Ti$_{5}$Cr$_{2}$C$_{7}$ (P$\bar{1}$), double counting: fixed, bands: pbesol, kelvin: 600 by PBEsol+DMFT at 600 K with a fixed double counting, paramagnetic => DMFT gap in the paramagnetic phase 0.0 eV, DMFT quasiparticle mass enhancement m*/m$_{b}$ 1.54, Sommerfeld parameter γ per f.u. in dynamical mean-field theory (DMFT) 24.7 mJ/(mol K²), largest persistent on-site moment along one axis in the paramagnetic DMFT solution 0.69 Bohr magnetons, largest DMFT instantaneous on-site magnetic moment (z component) 2.04 Bohr magnetons
NiPd$_{2}$ (Pnma), double counting: fixed, bands: pbesol, kelvin: 600 by PBEsol+DMFT at 600 K with a fixed double counting, paramagnetic => DMFT gap in the paramagnetic phase 0.0 eV, DMFT quasiparticle mass enhancement m*/m$_{b}$ 1.90, Sommerfeld parameter γ per f.u. in dynamical mean-field theory (DMFT) 40.5 mJ/(mol K²), largest persistent on-site moment along one axis in the paramagnetic DMFT solution 0.67 Bohr magnetons, largest DMFT instantaneous on-site magnetic moment (z component) 1.08 Bohr magnetons
Co$_{6}$PdPt (P$\bar{6}$m2) by r²SCAN+DMFT at 600 K with a fixed double counting, paramagnetic => DMFT gap in the paramagnetic phase 0.0 eV, largest DMFT instantaneous on-site magnetic moment (z component) 1.64 Bohr magnetons, largest persistent on-site moment along one axis in the paramagnetic DMFT solution 0.92 Bohr magnetons
Cu$_{9}$Co$_{8}$Se$_{16}$ (I$\bar{4}$2m), double counting: fixed, bands: pbesol, kelvin: 600 by PBEsol+DMFT at 600 K with a fixed double counting, paramagnetic => DMFT gap in the paramagnetic phase 0.0 eV, DMFT quasiparticle mass enhancement m*/m$_{b}$ 1.87, Sommerfeld parameter γ per f.u. in dynamical mean-field theory (DMFT) 144.4 mJ/(mol K²), largest persistent on-site moment along one axis in the paramagnetic DMFT solution 0.94 Bohr magnetons, largest DMFT instantaneous on-site magnetic moment (z component) 1.71 Bohr magnetons
TiHS (P$\bar{6}$m2), u: 9.0, double counting: fixed, bands: r2scan, kelvin: 600 by r²SCAN+DMFT at 600 K with U = 9 eV and a fixed double counting, paramagnetic => DMFT gap in the paramagnetic phase 0.0 eV, DMFT quasiparticle mass enhancement m*/m$_{b}$ 1.43, Sommerfeld parameter γ per f.u. in dynamical mean-field theory (DMFT) 6.4 mJ/(mol K²), largest persistent on-site moment along one axis in the paramagnetic DMFT solution 0.21 Bohr magnetons, largest DMFT instantaneous on-site magnetic moment (z component) 1.58 Bohr magnetons
Lu$_{2}$FeCoC$_{2}$ (P4$_{2}$/mcm), double counting: fixed, bands: r2scan, kelvin: 600 by r²SCAN+DMFT at 600 K with a fixed double counting, paramagnetic => DMFT gap in the paramagnetic phase 0.0 eV, largest persistent on-site moment along one axis in the paramagnetic DMFT solution 0.84 Bohr magnetons, largest DMFT instantaneous on-site magnetic moment (z component) 1.83 Bohr magnetons
Co$_{2}$Ni (P$\bar{3}$m1), double counting: fixed, bands: pbesol, kelvin: 600 by PBEsol+DMFT at 600 K with a fixed double counting, paramagnetic => DMFT gap in the paramagnetic phase 0.0 eV, DMFT quasiparticle mass enhancement m*/m$_{b}$ 3.50, Sommerfeld parameter γ per f.u. in dynamical mean-field theory (DMFT) 144.3 mJ/(mol K²), largest persistent on-site moment along one axis in the paramagnetic DMFT solution 1.22 Bohr magnetons, largest DMFT instantaneous on-site magnetic moment (z component) 1.74 Bohr magnetons
Co2NiIr3 (P-62m), double counting: fixed, bands: pbesol, kelvin: 600 by PBEsol+DMFT at 600 K with a fixed double counting, paramagnetic => DMFT gap in the paramagnetic phase 0.0 eV, DMFT quasiparticle mass enhancement m*/m$_{b}$ 1.76, Sommerfeld parameter γ per f.u. in dynamical mean-field theory (DMFT) 36.2 mJ/(mol K²), largest persistent on-site moment along one axis in the paramagnetic DMFT solution 0.80 Bohr magnetons, largest DMFT instantaneous on-site magnetic moment (z component) 1.67 Bohr magnetons
NbFeC (P4/nmm), double counting: fixed, bands: pbesol, kelvin: 600 by PBEsol+DMFT at 600 K with a fixed double counting, paramagnetic => DMFT gap in the paramagnetic phase 0.0 eV, largest persistent on-site moment along one axis in the paramagnetic DMFT solution 1.85 Bohr magnetons, largest DMFT instantaneous on-site magnetic moment (z component) 2.39 Bohr magnetons
CrCo3P2 (P21/m), double counting: fixed, bands: r2scan, kelvin: 600 by r²SCAN+DMFT at 600 K with a fixed double counting, paramagnetic => DMFT gap in the paramagnetic phase 0.0 eV, instantaneous local moment from dynamical mean-field theory 2.73 Bohr magnetons
YFe4Si2 (Pnnm), double counting: fixed, bands: r2scan, kelvin: 600 by r²SCAN+DMFT at 600 K with a fixed double counting, paramagnetic => DMFT gap in the paramagnetic phase 0.0 eV, largest persistent on-site moment along one axis in the paramagnetic DMFT solution 0.67 Bohr magnetons, largest DMFT instantaneous on-site magnetic moment (z component) 1.87 Bohr magnetons
Ti$_{4}$Mn$_{2}$SiC$_{5}$ (P6$_{3}$/mmc), double counting: fixed, bands: r2scan, kelvin: 600 by r²SCAN+DMFT at 600 K with a fixed double counting, paramagnetic => DMFT gap in the paramagnetic phase 0.0 eV, largest persistent on-site moment along one axis in the paramagnetic DMFT solution 0.90 Bohr magnetons, largest DMFT instantaneous on-site magnetic moment (z component) 2.08 Bohr magnetons